When thermal ALD, film: TiN, starting surface: TiN(100), mixed N/Ti termination, pulse sequence: TiBr₄, NH₃ (doses: 10 Pa for 2 s then 100 Pa for 10 s, with 5 s purges) is calculated with a mean-field microkinetic model on r2SCAN+rVV10//rev-vdW-DF2 (worse than guessing on published processes) (remark: this model missed its lab check; the model lacks some of a nitride's states, so a lack of growth may be false; no growth of TiN; that may be false, as this functional puts deposition too far uphill), the net N gain per ALD cycle at a substrate temperature of 100 °C is 0.00 atoms/nm², the net Ti gain per ALD cycle at a substrate temperature of 100 °C is 0.00 atoms/nm², the net N gain per ALD cycle at a substrate temperature of 200 °C is 0.00 atoms/nm², the net Ti gain per ALD cycle at a substrate temperature of 200 °C is 0.00 atoms/nm², the net N gain per ALD cycle at a substrate temperature of 300 °C is 0.00 atoms/nm² and the net Ti gain per ALD cycle at a substrate temperature of 300 °C is 0.00 atoms/nm².